crystal  symmetry  system  method  result
orthorhombic Pb3SnS4  #31  -  HSE06  unit cell dimension a 11.88 angstrom; lattice parameter b 6.139 angstrom; c lattice constant 5.995 angstrom
trigonal LaNiO6I  #149  -  PBEsol  heat of formation -1.46 eV per atom
NbNi2Al5  I4/mmm  (100) surface, 9.8 Å film  HSE06  calculated electronic band gap 0.00 eV
tetragonal Rh2PdSi2  #127  -  r²SCAN  heat of formation -0.75 eV per atom
triclinic Cd3Hg3S5Se  #1  point defect Al_Hg (site 1 of 3), site fraction 1/9  HSE06  calculated widest gap in the density of states around EF 1.086 eV; calculated energy gap between occupied and unoccupied states 0.000 eV
triclinic Cd3Hg2STe4(010)  #1  6.7 Å slab  r²SCAN  CBM depth below vacuum 3.88 eV
orthorhombic Nb4AlC2  #63  point defect Ga_Al, site fraction 1/4  r²SCAN  unit cell dimension a 3.292 angstrom; lattice parameter b 10.58 angstrom; c lattice constant 11.27 angstrom; average distance from the dopant site to its 6 nearest neighbors 2.654 angstrom; change in average atomic volume -0.159 %
orthorhombic ScTi2NbC4  #74  -  HSE06  mean atomic volume 10.8 A^3/atom